clean TiN(100) surface, bis(ethylcyclopentadienyl)ruthenium adsorbed on a full inhibitor layer of iodoethane (bound by EtI → C2H5* + I*; 1.7 per nm²), surface cell area 1.78 nm²; r2SCAN+rVV10; shortest carbon–titanium distance, from the molecule to the surface 2.65 angstrom; height of the precursor Ru atom above the topmost heavy atom of the undisturbed layer 1.7 angstrom; sum of the Bader net atomic charges over the adsorbed molecule 0.01 e